LiLuO₂ (space group No. 141)
functional: PW91
formation energy: -3.02 eV/atom

Ge2CO2 (space group I-4m2), +0.5% biaxial strain in the (001) plane
functional: PBE+D3(BJ)
energy difference ΔE with respect to the unstrained lattice: 0.482 meV/atom
average in-plane normal stress (+ tensile, − compressive): 1.329 GPa

GeSi₃ (space group No. 115), (001)-plane biaxial strain: -3%
functional: PET-OMat-S (machine-learned potential)
atomic volume: 20.3 A^3/atom

Ag₅PS₄Cl₂ (space group No. 38), (010)-plane biaxial strain: +1.6%
functional: DFT-PBE
electron effective mass m*: 0.24 mₑ

InGaP₂ (space group No. 166)
functional: DFT (LDA)
atomic volume: 18.1 A^3/atom

HgBi₂TiO₆ (space group No. 99), under an applied pressure of 2 GPa
functional: DFT (LDA)
atomic volume: 14.1 A^3/atom

BaSrZrHfO₆ (space group No. 216)
functional: DFT-PBEsol
electron effective mass m*: 0.48 mₑ

Ge₃SiO₈ (space group No. 5), (001)-plane biaxial strain: +2%
functional: GW (G0W0 from PBE)
theoretical band gap Eg: 6.74 eV